Simulation summary

r2SCAN+DMFT on the frontier bands at 600 K, paramagnetic run on AgWO4 in P-1, bands: r2scan, kelvin: 600 finished: paramagnet's lasting local moment along one axis by DMFT on the frontier bands = 1 μB